Calculated properties

Calculations on the ordered Mg$_{0.5}$Zn$_{0.5}$Se(10$\bar{1}$0) surface (P6$_{3}$mc) (slab thickness = 3.6 Å) with PBE+D3(BJ) yield an ionization energy of 6.0 eV.

With PBE+D3, we obtain for the CuLiS(101) surface (P4$_{2}$/mmc) (slab thickness = 9.5 Å) an ionization energy of 3.4 eV.

Calculations on the AgLiF$_{2}$(110) surface (I$\bar{4}$2d) (slab thickness = 9.2 Å) with PBEsol yield an ionization energy of 6.3 eV.

With LDA, we obtain for a 2D sheet of Sn$_{3}$SSe$_{5}$ (P31m) (2-layer) (remark: doubtful) an ionization energy of 6.3 eV.

With PBE, we obtain for the sodium tetrathiostannate(001) surface (P$\bar{4}$2$_{1}$c) (slab thickness = 3.5 Å) an ionization energy of 5.3 eV.

Calculations on the phase III potassium nitrate(11$\bar{2}$0) surface (slab thickness = 11.0 Å) with PBE yield an ionization energy of 6.0 eV.

With revTPSS, we obtain for a 2D sheet of arsenic selenide (C2/m) (2-layer) an ionization energy of 5.1 eV.

Calculations on the (11-20) surface of Al4P3As (R3m) (3.9 Å film) with PBE+D3(BJ) yield an ionization energy of 5.9 eV.

Calculations on the ordered Si$_{0.5}$Sn$_{0.5}$(0001) surface (P$\bar{6}$m2) (H-terminated 13.9 Å slab) with SCAN yield an ionization energy of 4.5 eV.

With revPBE, we obtain for a 2D sheet of Hf$_{3}$SeS$_{5}$ an ionization energy of 6.1 eV.

With LDA, we obtain for the AlIn$_{2}$P$_{2}$As(11$\bar{2}$0) surface (P3m1) (slab thickness = 8.3 Å) an ionization energy of 5.4 eV.

Calculations on the ordered Sn$_{0.25}$Ge$_{0.75}$(11$\bar{2}$0) surface (P3m1) (H-terminated 6.2 Å slab) with PBE yield an ionization energy of 5.0 eV.